Computed values

Formula  Symmetry  System  Functional  Surface energy [J/m²]
LaMn2Si2  I4/mmm  (105) surface plane  r2SCAN  1.38
Y5Ge3N  P63/mcm  (11-22) surface plane  r2SCAN+rVV10  1.35
MgTiPt2  P4/mmm  (102) surface plane  r2SCAN  1.55
Pd2Ag2Al  I4/mmm  (001) surface plane  PBEsol  1.11
Cs3PrO3  C2/m  (021) surface plane  r2SCAN  0.22
BaPt5Si2  Immm  (103) surface plane  r2SCAN  0.98
Mn2Ge  P63/mmc  (0001) surface plane  r2SCAN  1.25
Ir2ZnSi  P4/mmm  (102) surface plane  r2SCAN  1.57